Calculated properties

| Formula | Space group | Case | Theory | Remark | Conduction-band effective mass [mₑ] |
|---|---|---|---|---|---|
| ordered W0.25Mo0.75S0.25Se1.75 | - | sheet | GFN1-xTB (tight binding) | - | 0.60 |
| monoclinic LaYTa2O8 | C2, no. 5 | - | DFT (PBE) | doubtful | 1.35 |
| AsAlO3 | R3m | at 6 GPa | r2SCAN meta-GGA | - | 0.67 |
| orthorhombic Zr2TiSiO8 | Cmm2, no. 35 | - | DFT (PBEsol) | doubtful | 1.59 |
| cubic magnesium monoxide | Fm-3m, no. 225 | (001) in-plane biaxial strain of +3% | DFT (PBEsol) | - | 0.33 |
| monoclinic PbGeO2 | Cm, no. 8 | under 4 GPa | DFT-LDA | - | 0.39 |
| tetragonal InAl2PAs2 | I-4m2, no. 119 | under 1 GPa | DFT (PBEsol) | doubtful | 0.12 |
| SnSi5C6 | R3 | -1.6% biaxial strain in the (0001) plane | PBE+D3(BJ) | - | 0.36 |
| Pb2ZrTiO6 | P4/mmm | started as P4/mmm | r2SCAN meta-GGA | doubtful | 0.79 |
| monoclinic KLiMn3O6 | C2, no. 5 | under 12 GPa | r2SCAN meta-GGA | doubtful | 2.56 |
| La5AlO9 | P3m1 | - | DFT (PBEsol) | doubtful | 0.89 |
| trigonal TiSi2C3 | P3m1, no. 156 | - | PW91 | - | 0.65 |
| tetragonal Pb3SnTi2O9 | P4mm, no. 99 | - | DFT (PBE) | - | 0.53 |
| orthorhombic ordered In0.8Ga0.2P | Imm2, no. 44 | -2.4% uniaxial deformation along [001] | DFT-LDA | - | 0.06 |
| Hf2ZrS6 | - | sheet, biaxially strained in plane by +1.5% | DFT (PBE) | doubtful | 0.50 |
| orthorhombic ordered Ba0.5Ca0.5TiO3 | Amm2, no. 38 | - | r2SCAN meta-GGA | - | 0.72 |
| cubic double perovskite ScPb2TaO6 | - | - | DFT (PBE) | - | 0.28 |
| rhombohedral gallium monosulfide | R3m, no. 160 | cell parameters taken from GaSe | MS2 | - | 0.20 |
| CdHgZn2S4 | P3m1 | -1% biaxial strain in the (0001) plane | DFT (PBE) | - | 0.11 |
| hexagonal ordered In0.25Ga0.25Al0.5N | P-6m2, no. 187 | under 8 GPa | DFT-LDA | - | 0.20 |
| CaH4ZnO4 | - | sheet, biaxially strained in plane by +0.5% | DFT (PBE) | - | 0.61 |
| WMoS2Se2 | - | sheet, +2.25% biaxial strain in its plane | LDA (VWN) | - | 0.37 |
| rhombohedral scandium orthoaluminate | R3, no. 146 | ordered R3 structure with 62% unlike-atom pairs | LAK | - | 3.55 |
| CsCl-type thallous iodide | Pm-3m, no. 221 | - | DFT (PBE) | - | 0.31 |
| LuCuNCl | P3m1 | - | DFT (PBEsol) | - | 0.45 |
| hexagonal InBNAs | P-6m2, no. 187 | - | RPBE+D3 | - | 0.19 |
| orthorhombic ordered BaZr0.5Ti0.5O3 | Amm2, no. 38 | sheared by +1.12% between the [010] and [100] axes | PBE+U | - | 0.65 |
| Ge5SiN8 | Pm | - | rev-vdW-DF2 | - | 0.29 |
| cubic sodium metatantalate | Pm-3m, no. 221 | (001) in-plane biaxial strain of +3% | DFT (PBEsol) | doubtful | 0.40 |
| monoclinic RbTlBi2O4 | C2, no. 5 | +2% uniaxial deformation along [100] | DFT (PBE) | doubtful: the k-points may have missed a band edge, or a crossing of bands | 0.66 |
| orthorhombic ordered Mg0.25Zn0.75O | Pmm2, no. 25 | +1.6% uniaxial deformation along [100] | LDA (VWN) | - | 0.19 |
| indium(II) selenide | - | sheet | DFT (PBE) | - | 0.36 |